Calculated properties

Na3AgIn2 (#227) by r2SCAN → formation enthalpy -0.20 eV/atom
HfTaNb4 (#6) by r2SCAN → formation enthalpy 0.04 eV/atom
LaNiIn4 (Cmcm) by r2SCAN → formation enthalpy -0.49 eV/atom
SnCSb (#164) by r²SCAN+rVV10 → formation enthalpy 0.06 eV/atom
Li5NiCuSi2 (#156) by r2SCAN → formation enthalpy -0.24 eV/atom
LiAlOS (#129) by r2SCAN → formation enthalpy -2.07 eV/atom
Sc2TcOs (#225) by r2SCAN → formation enthalpy -0.19 eV/atom
Sc5Pt2 (#15) by PBE → formation enthalpy -0.80 eV/atom
ordered Na0.2Li0.8 (#87) by r2SCAN → formation enthalpy 0.03 eV/atom
SrPb2Cl6 (#189) by r²SCAN+rVV10 → formation enthalpy -1.94 eV/atom
RbTlI6 (#31) by r²SCAN+rVV10 → formation enthalpy -0.64 eV/atom
SrLaCd2Ge2 (#164) by r2SCAN → formation enthalpy -0.60 eV/atom